Calculated properties

Formula  System  Theory  Remark  Energy to detach one atom as an isolated adatom [eV]
a 5-atom Nb cluster on hydroxylated α-Al2O3(0001), with 15.3 bridging OH per nm²  lowest form found, unreacted with the surface  DFT (PBEsol)  the same calculation in r2SCAN+rVV10 missed its lab check; may include a change of the surface itself; rests on an intact structure that is metastable against reacting with the surface  4.95
5-atom Cu cluster on H-passivated Si(110) with one H per surface Si atom  putative global minimum, unreacted with the surface  rev-vdW-DF2  the same calculation in r2SCAN+rVV10 missed its lab check; includes a change of depth between the clusters; a larger cell may hold a lower, longer shape; rests on an intact structure that is metastable against reacting with the surface  0.67